crystal  system  functional  result
tetragonal (P42/nmc) ZrO2 with Yb on 6.25% of the cation sites and compensating vacancies on 1.56% of the O sites  stress-free, one quasi-random Zr30Yb2O63 cell  r2SCAN+rVV10  cell volume normalised by the number of cation sites 33.61 Å3
polar orthorhombic (Pca21) HfO2 with In on 6.25% of the cation sites and compensating vacancies on 1.56% of the O sites  stress-free, one quasi-random Hf30In2O63 cell, uniform polarization reversal through the tetragonal structure  r2SCAN+rVV10  volume per cation at the transition state 33.20 Å3; calculated energy gap (at the transition state) 4.09 eV